Calculated properties

Q: What does HSEsol give for YScSb2 in P-3m1 (remark: doubtful)?
A: The average DOS within approximately ±0.4 eV of the Fermi level is 0.136 states/eV per atom.

Task: estimate the DFT-PBEsol result for NiSrS$_2$O in Cmcm.
Answer: average DOS within approximately ±0.4 eV of the Fermi level 0.561 states/eV per atom and ω$_{max}$(Γ) of the simulation cell 560.3 1/cm